We ran revTPSS on CdGeS2 (I4/mcm) (+3.6% biaxial strain in the (001) plane, other dimensions held) (remark: doubtful: it includes the strain energy of another functional's geometry) and found that its E(ε) − E(0) is 0.863 meV per atom.
When LiH (lithium hydride) (Fm-3m) (biaxial ε∥ = -2.4%, (111) plane) is calculated with DFT (PBEsol), the E(ε) − E(0) is 3.127 meV per atom and the average in-plane stress (σxx + σyy)/2 (tensile > 0) is -2.781 GPa.